With HISS, we obtain for Cs₂KRbSeS (space group I2₁2₁2₁) a me* of 0.36 mₑ.
With HLE16, we obtain for Al₅P₂As₃ (space group R3m) a me* of 0.43 mₑ.
With AM05, we obtain for La₄O₄BrClI₂ (space group I4mm) (remark: doubtful: it relaxed to a cell whose proportions differ from the given one's by over 8%) a me* of 0.98 mₑ.
Calculations on ScAlPAs (space group P3m1) with WC yield a me* of 0.70 mₑ.
Calculations on CsKS₂ (space group Imm2) with r²SCAN yield a me* of 0.72 mₑ.
With HSE, we obtain for GaAl3As2Sb2 (space group P3m1) a me* of 0.08 mₑ.
Calculations on La₃Lu₃Bi₂O₆ (space group Cm) with r²SCAN yield a me* of 2.43 mₑ.
Calculations on MgSnCl6 (space group R-3) with GGA-PBEsol yield a me* of 0.64 mₑ.
Calculations on MgZnPtO4 (space group Imma) with AM05 yield a me* of 0.48 mₑ.
With HISS, we obtain for Al3In2P4Sb (space group P1) (remark: doubtful) a me* of 0.32 mₑ.
Calculations on K₂LiScI₃Br₃ (space group Cm) with r²SCAN+D3(BJ)-ATM (remark: doubtful) yield a me* of 2.31 mₑ.
With AM05, we obtain for LiTiRuAs (space group F-43m) (remark: doubtful) a me* of 0.73 mₑ.
Calculations on LaAsO₃ (space group R3m) with AM05 yield a me* of 1.25 mₑ.
With r²SCAN, we obtain for Cs₃KH₄O₄ (space group P1) a me* of 0.40 mₑ.
With GGA-PBEsol, we obtain for ScIn₂AlN₄ (space group Pmm2) a me* of 0.16 mₑ.
With r²SCAN, we obtain for Cd₂Zn₃S₃Se₂ (space group R3m) a me* of 0.15 mₑ.
With HISS, we obtain for PbAl₄Sb₄S (space group R3m) a me* of 0.49 mₑ.
With r²SCAN, we obtain for Sc₂PbZrO₆ (space group R3) a me* of 1.33 mₑ.
With r²SCAN, we obtain for Cu₂ScAlSe₄ (space group I4̄2m) a me* of 0.99 mₑ.
Calculations on MgSiAs₂ (space group Cm) with r²SCAN yield a me* of 0.29 mₑ.
Calculations on VIn₃O₄Cl₄ (space group Fmm2) with r²SCAN+D3(BJ) (remark: doubtful) yield a me* of 5.60 mₑ.
With r²SCAN, we obtain for Rb₂CaMgF₆ (space group Fm3̄m) a me* of 0.49 mₑ.
Calculations on Ca₂AlNO₂ (space group Cmc2₁) with r²SCAN+D3(BJ) yield a me* of 0.38 mₑ.
With GGA-PBEsol, we obtain for MgZn3STe3 (space group Amm2) a me* of 0.10 mₑ.